monoclinic HfO2, Vac_O-Mg_Hf associate, charge -2, on the O site with 4 Hf at 2.14 to 2.25 Å, atom: Hf with 6 O at 2.07 to 2.22 Å, 2.1 Å from the defect by r²SCAN ΔSCF (remark: such values missed their lab check, which had only other elements; the frozen core may make Hf's shifts 10 to 20% too large) => change in hafnium 4f binding energy from its perfect-crystal value -1.19 eV, initial-state Hf 4f binding-energy shift with respect to the pristine crystal -0.75 eV, final-state relaxation contribution to the Hf 4f BE shift from the perfect-lattice value -0.44 eV
non-crystalline HfO2 layer over a non-crystalline SiO2 underlayer, Hf atom (bonded to 5 O at 1.94 to 2.24 Å and 1 Si at 2.86 Å; 2.0 Å from the defect's centre; 1.2 Å into the amorphous HfO2 from the interface) at an O vacancy (charge 0; 0.3 Å into the amorphous HfO2 from the interface) in a stack by r²SCAN ΔSCF on HSE06 geometries (remark: atoms' shifts narrowly missed their lab check; one small model of the interface; the frozen core made Hf's shifts 21% too large in test molecules) => Hf 4f core-electron binding energy shift (ΔCEBE), zeroed at the interior average of the amorphous HfO2 film without the defect -0.34 eV
amorphous HfO2 sandwiched between TiN(001) electrodes with 5.2 additional O atoms/nm², Hf atom (bonded to 6 O at 1.97 to 2.33 Å and 1 N at 2.54 Å; 2.5 Å into the amorphous HfO2 from the electrode's outer plane) in a stack by LAK ΔSCF on r²SCAN geometries (remark: atoms' shifts narrowly missed their lab check; one small model of the interface; the stack has a lower, rebuilt form; the shift's zero is unsure by a few tenths of an eV; the frozen core made Hf's shifts 21% too large in test molecules) => Hf 4f binding energy shift relative to the average in amorphous HfO2 at 3 to 5.5 Å from the metal -0.38 eV